First-principles data

Within r²SCAN+rVV10, the band of the C-C stretch of CH bonded to two C and Hf (mixed with the C-C stretch of CH bonded to two C; bend of CH bonded to two C and Hf; the 3rd highest in wavenumber of 4 such; one mode per cell) at the reacting site after the step O-H* + Hf(MeCp)2Me(OMe) → O-Hf(MeCp)2(OMe)* + CH4 on hydroxylated α-Al2O3(0001) surface with 15.3 bridging OH groups per nm² (A_cell = 1.4 nm²) (remark: not checked against measurements; the product may have lower forms) is found to have an infrared intensity (per cell, field normal to the surface) of 0.8 km/mol.
The reaction HfCp(NMe2)3 → C11H22HfN3* + H* (by C-H scission; HfCp(NMe2)3 = (cyclopentadienyl)tris(dimethylamido)hafnium) at a full inhibitor layer of butyl(dimethylamino)dimethylsilane (bound by SiMe2(nBu)(NMe2) → SiC8H20N* + ½ H2; 2.0 per nm²) on clean (110) facet of W (slab cell with a surface area of 1.48 nm²) was studied in r²SCAN+rVV10 (remark: not checked against measurements), where its transition-state energy (relative to the separated reactants) equals 0.65 eV, its activation barrier (from the adsorbed state) equals 1.64 eV and its shift of the transition-state energy by the inhibitor (inhibited less uninhibited surface, each at its best site) equals 3.86 eV.
Within DD-PBE0 on HSE06 geometries, Cr on Ga's site in wurtzite GaN [P63mc] (charge 0, spin 3/2, about C1 symmetry, nucleus: Ga with 4 N at 1.92 to 1.95 Å, 3.23 Å from the atom with the most spin) is found to have a quadrupole coupling eQVzz/h of ⁶⁹Ga of 3.15 MHz and a net spin on the atom (in its Voronoi cell) of 0.015 electrons.
an isolated pair of neutral Se and Sb atoms (lowest electronic state found, spin-unrestricted) was studied in scalar-relativistic r²SCAN, where its net number of unpaired spins (1.4 Å apart) equals 1, its net number of unpaired spins (1.5 Å apart) equals 1, its net number of unpaired spins (1.6 Å apart) equals 1, its net number of unpaired spins (1.8 Å apart) equals 1, its net number of unpaired spins (2 Å apart) equals 1 and its net number of unpaired spins (2.2 Å apart) equals 1.
Sb diffusion along the Σ5 (310)[001] symmetric tilt grain boundary in fcc Cu was studied in DFT (PBEsol) (remark: the same calculation in r2SCAN missed its lab check), where its energy of the substitutional Sb above the most stable state of Sb there equals 0.00 eV, its energy of the pair of substitutional Sb and a vacancy on Cu sites above the most stable state of Sb there equals 0.29 eV and its energy of the Sb interstitial or interstitialcy above the most stable state of Sb there equals 0.28 eV.
V_O in amorphous In-Ga-O (In:Ga = 1:1 at. ratio) (180-atom supercell, sample 4) was studied in HSE06 + transition-state theory with r²SCAN prefactors (remark: a learned potential made the glass; not checked against measurements; corrected for the glass's own relaxation), where its log10 of the defect's diffusivity in cm²/s (charge +2, at 100 °C) equals -22.3, its log10 of the defect's diffusivity in cm²/s (charge +2, at 200 °C) equals -17.8, its log10 of the defect's diffusivity in cm²/s (charge +2, at 300 °C) equals -14.9 and its log10 of the defect's diffusivity in cm²/s (charge +2, at 400 °C) equals -12.9.
The reaction C6H15OSi* + H* → C6H16OSi at a full inhibitor layer of butyl(dimethylamino)dimethylsilane (bound by SiMe2(nBu)(NMe2) + H* → SiC6H15* + C2H7N; 2.1 per nm²) on amorphous SiO2 with 4.1 OH per nm² (1.45 nm² cell) was studied in transition-state theory on HSE06-D3(BJ)//r²SCAN+rVV10 (remark: r2SCAN+rVV10 missed its lab check on layers' densities and losses; one patch of a glass that a learned potential made; the slab has a lower form; with estimated vibrations), where its Arrhenius activation energy of desorption of the gaseous product (250 °C) equals 0.94 eV and its log10 of the rate constant of desorption of the gaseous product in s⁻¹ (250 °C) equals 8.9.
an otherwise clean buckled-dimer Si(100)-p(2×2) slab with adsorbed atomic Cl (surface coverage 0.85 /nm²) was studied in rev-vdW-DF2//r²SCAN+rVV10 (remark: the same calculation in r2SCAN+rVV10 missed its lab check), where its adsorption energy (negative if bound) equals -3.83 eV and its adsorption energy (against half a free Cl2 molecule) equals -2.42 eV.